amorphous Ga-Zn-O with Ga:Zn = 5:1, 102 O atoms, defect-free, quenched sample 8 / r²SCAN with semicore states (remark: such values missed their lab check; a learned potential made the glass) / mean absolute ¹⁷O NQCC (C_Q) over all O nuclei: 4.84 MHz / average absolute nuclear quadrupole coupling constant (C_Q) of ¹⁷O for the 84 sites with 3-fold metal coordination: 5.22 MHz / average absolute nuclear quadrupole coupling constant (C_Q) of ¹⁷O for the 16 sites with 4-fold metal coordination: 2.82 MHz
the aqueous conversion of [Fe(NH2OH)2(H2O)4]²⁺ (octahedral, quintet, ligand bound by 1 O on N and 1 amine N, protonated at O on N and amine N) to [Fe(NH2OH)2(H2O)3]²⁺ (trigonal bipyramidal, quintet, ligand bound by 2 O on N, protonated at amine N ×2), balanced by liquid water; ligand, in any protonation state: hydroxylamine / r²SCAN-D4/SMD//B3LYP-D4 with no outer waters (remark: not checked against measurements) / standard Gibbs energy change at 25 °C: 17.1 kJ/mol
exit-channel complex of the gas-phase RuHF4 + AlH3 → RuH2F3 + AlH2F ligand exchange, quartet / ωB97M-V//ωB97X-D3(BJ) (ωB97X-V for some structures) (remark: not checked against measurements) / relative enthalpy at 298 K (vs. separated reactants): -213.4 kJ/mol
MgO(111) bearing 13.1 bridging OH per nm², band of the rock of CH3 bonded to N (the 2nd highest in wavenumber of 3 such; 3 modes per cell) at the reacting site after the step O-H* + Hf(NMe2)4 → O-Hf(NMe2)3* + HNMe2, 0.9 nm² cell / GGA-PBEsol (remark: not checked against measurements; the product may have lower forms; rough, from few k-points) / in-plane infrared intensity I_x + I_y per cell: 26 km/mol
a single Hf adatom at a B step (with a triangular microfacet) of Ru(0001) / RPBE (remark: the same calculation in r2SCAN+rVV10 missed its lab check on barriers) / E_d on the upper terrace (hop mechanism): 0.352 eV / E_d for hopping along the lower side of the step edge: 0.360 eV / hopping barrier for interlayer transport down the step, measured from the upper-edge site: 0.963 eV / Ehrlich–Schwoebel barrier for hopping (step-descent saddle energy minus terrace saddle energy): 0.827 eV / exchange barrier for interlayer transport down the step, measured from the upper-edge site: 0.637 eV / ΔE_ES for the exchange mechanism, E_TS(descent) − E_TS(terrace): 0.501 eV
amorphous mixed oxide of indium, gallium and zinc in the atomic proportions 3:2:1, metal with a share of the trapped electrons at an O vacancy holding one H (charge -1; with two electrons trapped on metals) / HSE06 ΔSCF on r²SCAN geometries (remark: not checked against measurements; a learned potential made the glass; without the cell's charged background, about 0.2 eV higher per unit of positive charge; most sites may ionize in a larger cell; some sites include a lasting rearrangement of the glass; most sites are probably less stable than at charge +1) / Ga 2p ⟨ΔE_b⟩ over 18 Ga sites (zero at the mean Ga binding energy of the film without defects): -0.48 eV / lowest shift in Ga 2p core-electron binding energy (ΔCEBE) among 18 gallium sites, measured from the gallium mean in the defect-free film: -0.98 eV / Ga 2p BE shift vs. the defect-free film's Ga mean (highest of 18 sites occupied by Ga): 0.08 eV / mean Ga 2p core-level binding-energy shift over the 13 sites bonded to 3 O (relative to the Ga mean in the defect-free film): -0.56 eV / mean Ga 2p core-level binding-energy shift over the 3 sites bonded to 4 O (relative to the Ga mean in the defect-free film): -0.15 eV / In 3d ⟨ΔE_b⟩ over 39 In sites (zero at the mean In binding energy of the film without defects): -0.49 eV
pristine (10-10) facet of hexagonal wurtzite ZnO, etch step *OH + *OH → *O + H2O(g) (H2O forming from OH and a neighbouring OH; once the site has reacted with 2 HBr), 1.34 nm² cell / HSE06-D3(BJ)//r²SCAN+rVV10 / computed thin-slab bandgap (transition state, surface states included): 2.50 eV / computed E_g (thin slab with surface states, after the step, any gaseous product desorbed): 2.54 eV / highest occupied energy level of the slab relative to vacuum after the reaction step and removal of any gaseous product: -7.01 eV / lowest unoccupied energy level of the slab relative to vacuum after the reaction step and removal of any gaseous product: -4.47 eV
Nb adatom on free-standing 1H-MoSe2 monolayer with a MoSe_6 vacancy, one Mo removed with all six nearest Se / r²SCAN+rVV10 (remark: not checked against measurements; the empty opening is metastable; leaving the opening costs more) / energy barrier for passing through the monolayer from the landing site: 0.79 eV